Computed values

hafnium tetrafluoride (HfF<sub>4</sub>) in I4/mmm by r2SCAN+rVV10 -> net moment 0.00 μB per atom
KTiF3 in R-3c, No. 167 by r2SCAN+U (remark: the magnetic order is undecided) -> net moment 0.00 μB per atom
CsLi4GaO4 in C2221 by PBE -> net moment 0.00 μB per atom
Cr4NiSb5 in C2 by r2SCAN -> net moment 0.00 μB per atom
CaMn<sub>2</sub>N<sub>2</sub> in I4/mmm by r2SCAN -> net moment 0.00 μB per atom
BiCsInSb in Cmmm by r2SCAN+rVV10 -> net moment 0.00 μB per atom
Na<sub>5</sub>NiS<sub>4</sub> in I-42m by r2SCAN+rVV10 -> net moment 0.00 μB per atom
ScSiTe<sub>3</sub> in R-3 by r2SCAN+rVV10 -> net moment 0.00 μB per atom